According to PBEsol on HSE06 geometries, a nearest-neighbor Ge_Al–O_N pair in wurtzite AlN [P6_3mc] (charge +1, spin 1/2, about Cs symmetry, nucleus: Al with 4 N at 1.87 to 1.90 Å, 6.31 Å from the atom with the most spin, mean of 2 alike) (remark: this charge is never the stable one; rough, as it's sensitive to the k-mesh; the isotropic part lacks core polarization) has a ²⁷Al isotropic hyperfine coupling constant of 8.88 MHz and a ²⁷Al dipolar hyperfine coupling b (A∥ = a_iso + 2b) of -0.16 MHz.
According to r2SCAN on HSE06 geometries, the Os_Al defect in alpha-Al2O3 [R-3c] (charge +3, spin 1, about C1 symmetry, nucleus: Al with 6 O at 1.79 to 2.10 Å, 2.92 Å from the atom with the most spin) (remark: the isotropic part lacks core polarization) has a ²⁷Al isotropic hyperfine coupling constant of 8.71 MHz and a ²⁷Al dipolar hyperfine coupling b (A∥ = a_iso + 2b) of 1.16 MHz.